Computed values

La2Ni4BiAs3 [P-4m2, No. 115]
functional: r²SCAN
product of resistivity and electron mean free path along the least favourable axis: 36.5 ×10⁻¹⁶ Ω m²

Ca3Pd2Au [Cmmm]
functional: r²SCAN
product of resistivity and electron mean free path along the least favourable axis: 20.1 ×10⁻¹⁶ Ω m²

Pd7SnSi2 [I4/mmm, No. 139]
functional: r²SCAN
remark: metallic, and in good metals electrons carry most of the heat
ratio of bulk to shear moduli (K/G): 2.97
speed of longitudinal sound waves: 5.04 km s⁻¹
v_t: 2.43 km s⁻¹
Debye sound velocity v_D: 2.73 km s⁻¹
Debye temperature: 326 K
glass limit of κ_lat: 0.88 W/m·K

trichlorobiphenyl [Cc, No. 9]
functional: r2SCAN + spin-orbit coupling
spin splitting ΔE_VB: 0.00 meV
spin-splitting energy ΔE (CB): 0.00 meV

Nb6MoRh [I4/mmm, No. 139]
functional: r²SCAN
DOS at E_F: 0.63 per eV per atom

NaPb2ScCl8 [P2/m, No. 10]
functional: r2SCAN + spin-orbit coupling
spin splitting ΔE_VB: 0.00 meV
spin-splitting coefficient α_VB: 0.00 eV Å
spin-splitting energy ΔE (CB): 0.00 meV
spin-splitting parameter α of the conduction band: 0.00 eV Å

Ni3OF5 [P1, No. 1]
functional: r2SCAN+U
energy above the convex hull: 69 meV per atom
density ρ: 4.80 g cm⁻³

Tb5DyN6 [C2/m, No. 12]
functional: r²SCAN
conduction-band effective mass: 0.18 mₑ

Ca3Ni2Zn2P4 [P-3m1, No. 164]
functional: r²SCAN
mean atomic volume: 18.2 Å³ per atom

K3P7 [P41, No. 76]
functional: r2SCAN+rVV10
average Bader volume of K: 22.9 Å³
average Bader volume of P: 29.3 Å³

La2Rh3GaSi4 [P-4m2, No. 115]
functional: r²SCAN
product of resistivity and electron mean free path along the least favourable axis: 32.0 ×10⁻¹⁶ Ω m²

Mg2PtZn [I-4m2]
functional: r²SCAN
volume-normalized absorption cross section of a small nanosphere in water (400–700 nm): 17 μm²/μm³
volume-normalized absorption cross section of a small nanosphere in water (700–1350 nm): 5.1 μm²/μm³

Ca3Ni2Sn3 [Cmcm, No. 63]
functional: r²SCAN
DOS at E_F: 0.68 per eV per atom

HfTi2NiPd3As4 [Pm]
functional: r²SCAN
DOS at E_F: 0.16 per eV per atom

NiIr3 [Pmmm, No. 47]
functional: r²SCAN
formation energy from the elements: 0.01 eV atom⁻¹

Co2Ni9Ga [P4/mmm, No. 123]
functional: r²SCAN
unscreened Drude plasma energy: 5.22 eV
minimum Drude plasma frequency over polarization directions: 4.56 eV
lowest bulk plasmon energy: 11.89 eV
negative of the ratio of the real to the imaginary part of the permittivity at 633 nm: 0.52
total solar absorptance of an opaque surface: 29 %
luminous transmittance T_lum for a 10 nm thin film: 18 %